Compound & Case & Functional & Remark & Energy of molecular adsorption, with negative values meaning bound [eV] \\
\hline
amorphous Al$_{2}$O$_{3}$ surface bearing 7.2 OH groups per nm² & isopropoxodimethylaluminium adsorbed on a full inhibitor layer of bis(dimethylamino)dimethylsilane (bound by SiMe2(NMe2)2 + H* → SiC4H12N* + C2H7N; 1.8 per nm²), slab cell with a surface area of 1.11 nm² & optB88-vdW//r²SCAN+rVV10 & not checked against measurements; one patch of a glass that a learned potential made; the slab has a lower form & -1.98 \\
pristine Pt(111) & bis(ethylbenzene)molybdenum adsorbed, slab cell with a surface area of 1.07 nm² & RPBE//r²SCAN+rVV10 & not checked against measurements; a structure isn't fully relaxed; crowded by its periodic images; its electronic state is in doubt; the adsorbed molecule has a nearly broken bond & 0.65 \\
amorphous Si3N4 with 4.3 NH2 and 4.3 NH per nm² & HfCl4 adsorbed on a full inhibitor layer of benzenethiol (bound by PhSH + NH2* → C6H5S* + NH3; 3.4 per nm²), less one molecule per cell,, 1.16 nm² cell & ωB97M-V//r²SCAN+rVV10 & not checked against measurements; one patch of a glass that a learned potential made; the slab has a lower form & -1.50 \\
wurtzite CoO(0001) with 5.7 bridging OH per nm² (a model of native cobalt oxide) & tetrakis(dimethylamido)hafnium adsorbed on a full inhibitor layer of aniline (bound by aniline + OH* → C6H6N* + H2O; 3.6 per nm²), less one molecule per cell,, slab cell with a surface area of 1.40 nm² & HSE06-D3(BJ)//r²SCAN+rVV10 & not checked against measurements; includes a rearrangement of the surface & -1.10 \\
bare Mo(110) & trichloro(propyl)silane adsorbed, 1.12 nm² cell & r²SCAN+rVV10 & - & -1.02 \\
(111)-oriented TiN terminated by a full monolayer of fluorine instead of the next plane of nitrogen & aniline adsorbed, slab cell with a surface area of 0.93 nm² & rev-vdW-DF2//r²SCAN+rVV10 & not checked against measurements & -0.44 \\
amorphous HfO$_{2}$ surface bearing 6.7 OH groups per nm² & bis(ethylcyclopentadienyl)ruthenium adsorbed on a full inhibitor layer of acetylacetone (enol) (bound by Hacac + OH* → C5H7O2* + H2O; 3.3 per nm²), slab cell with a surface area of 1.19 nm² & optB88-vdW//r²SCAN+rVV10 & not checked against measurements; crowded by its periodic images; one patch of a glass that a learned potential made & -1.05 \\
amorphous WO$_{3}$ with an OH density of 4.1 nm⁻², as a model of native W oxide & MoCl5 adsorbed on a full inhibitor layer of butylphosphonic acid (bound by BuPO3H2 + OH* → PC4H10O3* + H2O; 1.4 per nm²), less one molecule per cell,, slab cell with a surface area of 1.46 nm² & HSE06-D3(BJ)//r²SCAN+rVV10 & not checked against measurements; one patch of a glass that a learned potential made & -1.32 \\
pristine W(110) & H2O adsorbed on a full inhibitor layer of benzaldehyde (bound by benzaldehyde → C7H5O* + ½ H2; 2.0 per nm²), slab cell with a surface area of 1.48 nm² & rev-vdW-DF2//r²SCAN+rVV10 & r2SCAN+rVV10 missed its lab check on layers' densities and losses; includes a rearrangement of the surface & -0.35 \\
dried amorphous SiO2, with strained, exposed Si and 1.4 free OH per nm² & tetrakis(ethylmethylamido)hafnium adsorbed, 1.45 nm² cell & HSE06-D3(BJ)//r²SCAN+rVV10 & not checked against measurements; one patch of a glass that a learned potential made; the slab has a lower form & -3.75 \\
pristine Ru(0001) & octylphosphonic acid adsorbed, slab cell with a surface area of 1.57 nm² & RPBE//r²SCAN+rVV10 & not checked against measurements; crowded by its periodic images & 0.43 \\
pristine Cu(111) & MoO2Cl2 adsorbed on a full inhibitor layer of 3-hexyne (bound by hexyne → C6H9* + ½ H2; 2.7 per nm²), less one molecule per cell,, slab cell with a surface area of 1.48 nm² & optB88-vdW//r²SCAN+rVV10 & not checked against measurements & -1.34 \\
disordered RuO$_{2}$ layer on Ru(0001), with 3.8 OH per nm² (a model of ruthenium's native oxide) & tricarbonyl(trimethylenemethane)ruthenium adsorbed, slab cell with a surface area of 1.57 nm² & RPBE//r²SCAN+rVV10 & not checked against measurements; includes a change of the surface's moments; its electronic state is in doubt; one patch of a glass that a learned potential made; the adsorbed molecule has a nearly broken bond & 1.59 \\
Ge(100)-(2×1):H with one H per dimer atom & BCl3 adsorbed, slab cell with a surface area of 1.28 nm² & HSE06-D3(BJ)//r²SCAN+rVV10 & not checked against measurements & -0.42 \\
bare TiC(100) slab & HfCl4 adsorbed, slab cell with a surface area of 1.21 nm² & rev-vdW-DF2//r²SCAN+rVV10 & not checked against measurements & -2.57 \\
amorphous Ta$_{2}$O$_{5}$ surface bearing 4.7 OH groups per nm² & MoO2Cl2 adsorbed on a full inhibitor layer of butylphosphonic acid (bound by BuPO3H2 + OH* → PC4H10O3* + H2O; 4.7 per nm²), slab cell with a surface area of 1.27 nm² & ωB97M-V//r²SCAN+rVV10 & not checked against measurements; one patch of a glass that a learned potential made; the slab has a lower form & -0.54 \\
hydroxylated m-ZrO$_{2}$($\bar{1}$11), bridging OH coverage 4.5 nm⁻² & tricarbonyl(trimethylenemethane)ruthenium adsorbed on a full inhibitor layer of butanal (bound by butanal + H* → C4H9O*; 3.0 per nm²), less one molecule per cell,, slab cell with a surface area of 1.33 nm² & rev-vdW-DF2//r²SCAN+rVV10 & not checked against measurements & -0.78 \\
bare C54-TiSi2(001) & MoO2Cl2 adsorbed on a full inhibitor layer of acetic acid (bound by AcOH → C2H3O2* + H*; 3.2 per nm²), less one molecule per cell,, 1.57 nm² cell & r²SCAN+rVV10 & not checked against measurements; the slab has a lower form & -3.13 \\
amorphous TiO$_{2}$ surface bearing 4.1 OH groups per nm² & bis(ethylcyclopentadienyl)ruthenium adsorbed on a full inhibitor layer of bis(dimethylamino)dimethylsilane (bound by SiMe2(NMe2)2 + H* → SiC4H12N* + C2H7N; 2.0 per nm²), less one molecule per cell,, slab cell with a surface area of 1.46 nm² & r²SCAN+rVV10 & not checked against measurements; one patch of a glass that a learned potential made & -1.01 \\